Computed values

Ag₃LaZn₂ (Cmcm, #63)
functional: DFT (r2SCAN)
abs(CQ) for Zn: 4.56 MHz
highest pure quadrupole resonance frequency of zinc: 1.36 MHz

Al₂GaN₃ (Cc, #9)
functional: DFT (r2SCAN)
Pugh ratio (K/G): 1.65
longitudinal speed of sound: 9.34 km/s
shear wave velocity: 5.41 km/s
vm: 6.00 km/s
TD: 810 K
κ_min: 2.3 W m-1 K-1

Bi₄Ce₂Ni (P4̄m2, #115)
functional: r2SCAN+rVV10
V/N: 28.0 Å³/atom

Ag2GeS3 (Cmc21)
functional: GW (G0W0 from r2SCAN)
QP weight at the VBM: 0.75
quasiparticle renormalization factor Z at the CBM: 0.78